First-principles data

Intact adsorbed EtOH on (101) face of alpha-cristobalite SiO2 with 2.4 O-bound trimethylsilyl groups and 2.4 OH groups per square nanometre (adsorbate coverage of 0.61 per nm²) was studied in r2SCAN on r2SCAN+rVV10 geometries (remark: one of several forms of this termination), where its shift of the vacuum level by the adsorbate (relative to the adsorbate-free surface) equals -0.08 eV.
Within PBE0-D3(BJ), gaseous IrI3 (remark: a ground state's spin is unsure) is found to have a dipole moment of 0.39 D, a HOMO energy of -6.78 eV, a calculated HOMO-LUMO gap of 2.33 eV, a zero-point energy of 4.8 kJ/mol and a standard entropy at 298 K of 401 J/(mol K).
Within r2SCAN + spin-orbit coupling + Boltzmann transport with a constant relaxation time, Y2Pt [Pnma] (r2SCAN structure, axes b < a < c) (remark: the same calculation in r2SCAN missed its lab check on Hall coefficients for a constant mean free path; so anisotropic that a polycrystal's value can lie far from the mean) is found to have an ordinary weak-field Hall coefficient at 295 K (negative if electron-like) (field along a) of 0.397 ×10⁻¹⁰ m³/C, an ordinary weak-field Hall coefficient at 295 K (negative if electron-like) (field along b) of -3.69 ×10⁻¹⁰ m³/C, an ordinary weak-field Hall coefficient at 295 K (negative if electron-like) (field along c) of 1.01 ×10⁻¹⁰ m³/C and an ordinary weak-field Hall coefficient at 295 K (negative if electron-like) (averaged over directions) of -0.759 ×10⁻¹⁰ m³/C.
the Co vacancy on Si-terminated fluorite CoSi2(311) (ideal cut, lowest-energy termination) was studied in DFT (r2SCAN) (remark: not checked against measurements; a lower path may exist; a lower form of the defect may exist; may depend on the cell's size; this ideal face wouldn't be stable in equilibrium), where its magnitude of the saddle's imaginary frequency (along [0-11]) equals 1.8 THz.
Within r2SCAN-D4//PBE0-D3(BJ), the gas-phase reaction AlCl2(OiPr) → AlCl2(OH) + propene (remark: not checked against measurements) is found to have a reaction enthalpy at 298 K of 62.4 kJ/mol.
Within PBEsol (partly with r2SCAN force constants) + T-matrix and Boltzmann transport, a K_Ga center in wurtzite GaN [P63mc] (direction-averaged, q = -2, n_def = 1e20 cm⁻³, carrier-phonon scattering not included) (remark: the same calculation in r2SCAN missed its lab check on dopants that give free carriers; the defect's scattering is probably a little low) is found to have a lattice thermal conductivity at 300 K (free paths limited by boundaries to 20 nm) of 15.1 W/(m K), a lattice thermal conductivity at 300 K (free paths limited by boundaries to 100 nm) of 31.2 W/(m K) and a lattice thermal conductivity at 300 K (free paths limited by boundaries to 1000 nm) of 53.3 W/(m K).
The initial uptake of isopropoxodimethylaluminium with no inhibitor on TiN(111) with a full O layer on the sites of the next N layer and one third of the O terminated by H, versus amorphous SiO2 (4.1 OH/nm²) (partial pressure of the precursor: 10 Pa) was studied in transition-state theory on optB88-vdW//r2SCAN+rVV10 (no better than guessing on published processes) (remark: r2SCAN+rVV10 missed its lab check on sticking probabilities; first steps on ideal surfaces, not a film's selectivity; one patch of a glass that a learned potential made; the reference surface relaxed to a lower form; the slab has a lower form; this approach missed its lab check on selectivity; uptake on SiO2 may be too high), where its log10 of the uptake rate on oxidised TiN over that on SiO2 (150 °C) equals 0.0, its log10 of the uptake rate on oxidised TiN over that on SiO2 (250 °C) equals 0.0 and its log10 of the uptake rate on oxidised TiN over that on SiO2 (350 °C) equals 0.0.
Within LAK on r2SCAN geometries, a Ga atom (bonded to 5 O at 1.86 to 2.09 Å) in amorphous Ga2O3 (melt-quench model no. 3, without defects) (remark: such values missed their lab check; a learned potential made the glass) is found to have a quadrupole coupling C_Q of ⁷¹Ga of 15.8 MHz.
LuNi2B2C [I4/mmm] (r2SCAN structure) was studied in r2SCAN + Boltzmann transport with a constant mean free path (remark: not checked against measurements), where its transverse orbital magnetoresistance Δρ/ρ (averaged over three axes, with field times mean free path at 100 T nm) equals 1.2 %, its transverse orbital magnetoresistance Δρ/ρ (averaged over three axes, with field times mean free path at 1000 T nm) equals 28 %, its longitudinal orbital magnetoresistance Δρ/ρ (averaged over three axes, with field times mean free path at 100 T nm) equals 0.61 % and its longitudinal orbital magnetoresistance Δρ/ρ (averaged over three axes, with field times mean free path at 1000 T nm) equals 16 %.
Within one-shot HSE06 on r2SCAN+rVV10 orbitals and geometries, an unsupported 2-cation-layer ZrO2 (111) slab cleaved from the monoclinic P21/c phase (H2O coverage of 4 per 49 Å² on each side) (remark: the same calculation in r2SCAN+rVV10 missed its lab check) is found to have a surface energy (mean of both faces, relative to the crystal and free H2O at 0 K) of -0.07 J/m2 and an energy change from the bare film (per H2O taken up, negative if favorable) of -0.997 eV.
the 1st TS of Ga-P scission in GaP wet etching (etchant HF, water solvent, cluster model Ga(OH)2(H2O)-PH2) (no further explicit waters, etchant at 1 mol/L, a path on which the metal first binds the new group; at this point: Ga-F forms and H transfer) was studied in ωB97M-V/SMD//B3LYP-D4, where its Ga-P Wiberg bond order (bond to the leaving group) equals 0.96, its intrinsic atomic orbital charge on the central Ga equals 1.12 e, its intrinsic atomic orbital charge on the leaving P equals -0.20 e and its Ga-F Wiberg bond order (forming bond) equals 0.16.
the dissociative attachment of a free electron to RuCl(CO)3 (gas phase, products Ru(CO)3⁻ and Cl) was studied in PBE0-D3(BJ)//ωB97X-D3(BJ) (remark: not checked against measurements), where its thermochemical threshold energy at 0 K equals 1.70 eV.
Within HSE06 + transition-state theory with a kT/h prefactor, regular O site near the interface between amorphous InGaZn4O7 and amorphous Al2O3 on top of it (2.2 Å into the amorphous InGaZn4O7 from interface 1, total charge +1, reaction: O-H → H on another O, sought towards the channel's middle) (remark: one path at one site in one model; not checked against measurements) is found to have a log10 of the zero-point-corrected reverse rate per second (at 125 °C) of 2.8 and a log10 of the zero-point-corrected reverse rate per second (at 400 °C) of 7.2.
Within hybrid DFT (HSE06), an Au_Zn center in zincite (ZnO) is found to have a highest stable charge of 1 e and a lowest stable charge of -1 e.
Within harmonic transition-state theory on RPBE//rev-vdW-DF2, CH3CH2CH2(a) → CH3CHCH2(a) + H(a) on NiAl(110)-Al/Ni is found to have a log10 of the forward rate constant in s⁻¹ (200 °C) of 6.0, a log10 of the forward rate constant in s⁻¹ (300 °C) of 7.2, a log10 of the forward rate constant in s⁻¹ (400 °C) of 8.0 and a log10 of the backward rate constant in s⁻¹ (300 °C, per site at unit coverages) of 8.4.
Within rev-vdW-DF2//r2SCAN+rVV10, the etch step (*Ge)2SiCl2 + Cl2(g) → (*Ge)SiCl3 + *GeCl (Cl2 breaking the Si-Ge back bond; once the site has reacted with 1 Cl2; Ge in place of three of the site's Si neighbours) on dimer-reconstructed Si(100)-(2×1) surface with each dimer atom capped by one Cl (1.18 nm² slab cell) (remark: r2SCAN+rVV10 missed its lab check on barriers; a lower path may exist; includes the strain of a crowded layer) is found to have an activation barrier (from the adsorbed state) of 0.57 eV, a transition-state energy (relative to the separated reactants) of 0.37 eV, a reverse barrier of 2.67 eV and an overall barrier (largest rise from any state to a later one) of 0.57 eV.
Within PBEsol on r2SCAN geometries, an extra Ru atom in amorphous Al3O3N (Fermi level at mid-gap) (remark: not checked against measurements; a learned potential made the glass) is found to have a most stable charge state of 1 e.
Within r2SCAN+rVV10, a lone gold adatom on Au(111) (remark: this method missed its lab check on barriers) is found to have a hopping diffusion barrier in the easiest direction of 0.131 eV.
the SiH3SiH2SiH2* → SiH2SiH2* + SiH3* reaction on silicon-terminated IrSi(011) (axes b < a < c) was studied in optB88-vdW//rev-vdW-DF2 (remark: not checked against measurements; an adsorbate has partly split; a pose with a barely broken bond is lower), where its reaction energy (each species adsorbed separately) equals -0.91 eV.
Within scalar-relativistic LDA, an isolated pair of neutral Mn and Tc atoms (lowest electronic state found, head-on collision, by centre-of-mass energy) (remark: not checked against measurements) is found to have a distance of closest approach (at 1000 eV) of 0.594 Å and a distance of closest approach (at 3000 eV) of 0.4139 Å.
Within r2SCAN+rVV10, polar orthorhombic (Pca21) ZrO2 with Ta on 12.5% of the cation sites and N on 6.25% of the anion sites (fully relaxed, single Zr28Ta4O60N4 SQS) is found to have a mean static permittivity (at fixed strain) of 26.4, a static permittivity along the long axis a (at fixed strain) of 22.2, a static permittivity along b (at fixed strain) of 27.5 and a static permittivity along the polar axis c (at fixed strain) of 29.3.
Within ωB97X-D3(BJ), gaseous CHClBr⁺ (singlet, cation of: bromochloromethyl radical) is found to have a Hirshfeld charge on the C atom of 0.15 e, a Hirshfeld charge on the H atom of 0.14 e, a Hirshfeld charge on the Cl atom of 0.32 e and a Hirshfeld charge on the Br atom of 0.39 e.
Within DD-PBE0 on HSE06 geometries, Ni on Hf's site in monoclinic HfO2 [P21/c] (charge 0, spin 1, about C1 symmetry, nucleus: Hf with 7 O at 2.03 to 2.21 Å, 4.11 Å from the atom with the most spin) (remark: hardly checked against measurements for such a metal; the ground state is unsure; the isotropic part lacks core polarization) is found to have an isotropic ¹⁷⁷Hf hyperfine coupling a of -7.79 MHz and an axial ¹⁷⁷Hf hyperfine coupling b (A∥ = a + 2b) of -0.23 MHz.
Within a collision-limit estimate on CCSD(T)//PBE0-D3(BJ) with Lindemann falloff, the gas-phase reaction CH3C(CH3)O → CH3CO + CH3 (remark: not checked against measurements) is found to have a log10 of an upper bound on the rate constant in s⁻¹ (300 °C, in 100 Pa of N2) of -12.9.
Within B2GP-PLYP-D3(BJ)//ωB97X-D3(BJ), the gas-phase dissociative electron attachment e⁻ + Sn(NMe2)3 → Sn(NMe2)2 + NMe2⁻ (remark: not checked against measurements) is found to have a thermochemical threshold energy at 0 K of 0.32 eV.
Within r2SCAN+rVV10, vacancy-compensated Mg-doped Pca2₁ Hf0.5Zr0.5O2, Mg on 6.25% of cation sites and vacancies on 3.12% of O sites (unstressed, one Hf15Zr15Mg2O62 SQS, uniform polarization inversion, SA-type oxygen displacement across the cation planes, Pbcm structure on the path) (remark: this method missed its lab check; real films switch at far lower fields) is found to have an intrinsic coercive field from the path's steepest slope (forward) of 20.2 MV/cm and an intrinsic coercive field from the path's steepest slope (backward) of 14.2 MV/cm.
Within HSE06-D3(BJ)//r2SCAN+rVV10, the etch step Cl2(g) → Cl (held as an anion, near the surface but with no covalent bond to it) + Cl (on the site's own Si and its neighbour Ge), with the surface's Si-Ge (the named bond) parted (the first reaction of Cl2 near the Si-Ge dimer bond of (*Ge)(*GeCl)(*Si)SiCl) on Si0.5Ge0.5(100) 2×1 with a single Cl bonded to each dimer atom (1.22 nm² slab cell) (remark: r2SCAN+rVV10 missed its lab check on barriers; another bond may react more easily; one random arrangement of the alloy) is found to have an activation barrier (from the adsorbed state) of 0.70 eV, a transition-state energy (relative to the separated reactants) of 0.48 eV, a reverse barrier of 0.53 eV and an overall barrier (largest rise from any state to a later one) of 0.70 eV.
Within HSE06 ΔSCF, an N atom (bonded to 3 Si at 1.72 to 1.73 Å; 1.0 Å into the amorphous SiO2 from the interface at the Si face (0001) of 4H-SiC) in a stack of nitrided SiO2 on the polar faces of 4H-SiC (remark: atoms' shifts narrowly missed their lab check; one small model of the interface) is found to have a core-level N 1s binding energy (from the valence band maximum of 4H-SiC, calibrated to one measured line) of 396.03 eV.
Within HSE06 on r2SCAN geometries, an O atom (bonded to 4 In; 3.74 Å from the defect) at interstitial H (charge +1; as a hydroxyl; nearest metals In at 2.9 Å, In at 2.9 Å, In at 2.9 Å, In at 3.1 Å and In at 3.1 Å) in amorphous In2O3 (remark: such values missed their lab check; a learned potential made the glass) is found to have a quadrupole coupling C_Q of ¹⁷O of 2.74 MHz.
Within scalar-relativistic LDA, an isolated neutral C–I atom pair (most stable electronic state found, E = 0 for the dissociated atoms) (remark: not checked against measurements) is found to have an interaction energy (1.1 Å apart) of 38.97 eV, an interaction energy (1.2 Å apart) of 22.90 eV, an interaction energy (1.3 Å apart) of 12.36 eV, an interaction energy (1.4 Å apart) of 5.600 eV, an interaction energy (1.5 Å apart) of 1.347 eV and an interaction energy (1.6 Å apart) of -1.261 eV.
Within scalar-relativistic CCSD(T), an isolated neutral O–Rh atom pair (lowest electronic state found, unrestricted calculation) (remark: unlike r2SCAN's) is found to have a net number of unpaired spins (1.1 Å apart) of 1.
Within harmonic transition-state theory on r2SCAN+rVV10//rev-vdW-DF2, the dissociation of adsorbed Si2H6 into adsorbed SiH3SiH2 and H on the Si-terminated (111) surface of C54-phase TiSi2 with 8.8 preadsorbed Si atoms per nm² (slab cell with a surface area of 1.36 nm²) (remark: the same calculation in rev-vdW-DF2 missed its lab check on clean surfaces' barriers) is found to have a log10 of the forward rate constant in s⁻¹ (200 °C) of 3.9, a log10 of the forward rate constant in s⁻¹ (300 °C) of 5.3, a log10 of the forward rate constant in s⁻¹ (400 °C) of 6.2, a log10 of the backward rate constant in s⁻¹ (300 °C, per site at unit coverages) of -1.2 and a log10 of the reaction probability per collision from the gas (300 °C) of -7.2.